Computed values

* S_ad on the (110) face of W, 1.8 S atoms/nm², most stable site: rev-vdW-DF2 smallest of the three sulfur vibration frequencies in the rigid-lattice approximation 139 cm⁻¹, S local vibrational mode (LVM) frequency, middle of three, host frozen 236 cm⁻¹, vibrational wavenumber of S in the frozen host (highest of its three modes) 335 cm⁻¹
* SiH₂Cl on NiSi(111) (Ni/Si termination) precovered by N,N′-diisopropylacetamidinate at 1.3 per nm², 1.54 nm² cell, iPr-amd: N,N'-diisopropylacetamidinate: rev-vdW-DF2 adsorbate net charge from Bader charge analysis -0.22 e, ΔΦ (after minus before adsorption) 0.17 eV, top harmonic vibrational frequency of the adsorbed species 2124 cm⁻¹
* amorphous Ga-Zn oxide (Ga:Zn = 1:5), Zn atom (bonded to 4 O at 1.92 to 1.98 Å), defect-free, quenched sample 4: LAK on r2SCAN geometries (remark: such values missed their lab check; a learned potential made the glass) QCC C_Q for Zn-67 -8.6 MHz
* NiCl₂* + H* → NiCl* + HCl* on Ni(111): optB88-vdW//rev-vdW-DF2 (remark: this method puts whole depositions too far uphill) reaction energy at infinite separation of the adsorbed species 1.77 eV
* monoclinic ZrO₂(010) sandwiched between TiN(001) electrodes with an excess of 5.5 O atoms/nm², N atom (bonded to 4 Ti at 1.94 to 2.29 Å and 1 La at 2.40 Å; bonded to the added La; 0.3 Å into the electrode from the electrode's outer plane) at La on Ti's site (0.6 Å outside the electrode's outer plane) in a stack: PBEsol ΔSCF on r2SCAN geometries (remark: atoms' shifts narrowly missed their lab check; one small model of the interface) N 1s core-electron binding energy (CEBE) from the Fermi level, with one-line calibration to experiment 396.27 eV, N 1s core-electron binding energy (CEBE) minus its mean inside the electrode without the defect -1.13 eV, N 1s binding energy shift due to initial-state effects, relative to the line averaged over the electrode interior before the defect is introduced -1.18 eV, screening term of ΔBE(N 1s) vs. avg. BE inside the electrode without the defect 0.05 eV
* Ru(0001) with 0.25 ML of O in hcp hollows, (2×2), band of the symmetric C-H stretch of CH3 bonded to N (6 modes per cell) at the reacting site after the step Hf(NMe2)4 → Hf(NMe2)3* + NMe2*, 1.0 nm² cell: r2SCAN+rVV10 (remark: the product may have lower forms) mean internuclear distance r of the bonds taking part in the stretch 1.100 Å, Cartesian force constant of the bonded pair projected onto the bond axis 27.7 eV/Å²
* wurtzite ZnO with Ca on 8.33% of the cation sites, (0001) film at +1% biaxial strain, one quasi-random Zn44Ca4O48 cell, lowest unconstrained path found for polarization reversal in 48 formula units: DFT-PBEsol (remark: not checked against measurements) polarization reversal barrier 48.7 meV per formula unit
* gas-phase ligand exchange between Rh(CH₂CHCH₂)(CO)₂ and In(CH₃)₃ to form Rh(CH₃)(CO)₂ and In(CH₂CHCH₂)(CH₃)₂: transition-state theory with Eckart tunneling on PBE0-D3(BJ)//ωB97X-D3(BJ) (remark: not checked against measurements; in ωB97M-V at 300 °C it's limited by the products' separation, so only an upper bound) log₁₀ of the rate coefficient in cm³ molecule⁻¹ s⁻¹ at 100 °C in the high-pressure limit -30.2, log₁₀ of the rate coefficient in cm³ molecule⁻¹ s⁻¹ at 200 °C in the high-pressure limit -25.6, log₁₀ of the rate coefficient in cm³ molecule⁻¹ s⁻¹ at 300 °C in the high-pressure limit -22.5, log₁₀ of the rate coefficient in cm³ molecule⁻¹ s⁻¹ at 400 °C in the high-pressure limit -20.5
* zinc-blende indium arsenide in #216, Pb atom occupying an In lattice site, charge +1, no free-carrier scattering, 1e20 defects/cm³: r2SCAN + T-matrix and Boltzmann transport (remark: this method missed its lab check on dopants that give free carriers; the defect's scattering is probably a little low; the host's gap nearly or wholly closes in this functional) κph at 300 K for a 20 nm phonon-boundary scattering length 2.91 W/m-K, κph at 300 K for a 100 nm phonon-boundary scattering length 5.96 W/m-K, κph at 300 K for a 1000 nm phonon-boundary scattering length 11.3 W/m-K
* gaseous TeF, name: tellurium monofluoride: binary-encounter-Bethe (BEB) theory on G0W0 levels//ωB97X-D3(BJ) (remark: not checked against measurements) Maxwellian-averaged ionization rate coefficient at an electron temperature of 2 eV 3.8e-16 m³/s, Maxwellian-averaged ionization rate coefficient at an electron temperature of 3 eV 2.4e-15 m³/s, Maxwellian-averaged ionization rate coefficient at an electron temperature of 5 eV 1.2e-14 m³/s, Maxwellian-averaged ionization rate coefficient at an electron temperature of 10 eV 5.1e-14 m³/s
* aqueous-phase process [Mn(C₂H₃O₂)(H₂O)₄]⁺ + H₂O → [Mn(C₂H₃O₂)(OH)(H₂O)₄] + H⁺, ligand, in any protonation state: acetate: r2SCAN-D4/SMD//B3LYP-D4 with 12 explicit outer waters (remark: the same calculation in ωB97M-V/SMD missed its lab check; the method's mean absolute error on like measurements is 2.6 log units; a structure keeps a stray imaginary mode) pKa (25 °C) 5.8
* pyridine adsorbed on GaN(10-10), with one NH2 on each top Ga and one H on each top N, coverage 1.01 per nm², intact: r2SCAN+rVV10 Q_Bader(adsorbate), net 0.00 e, adsorption-induced vacuum level shift -0.20 eV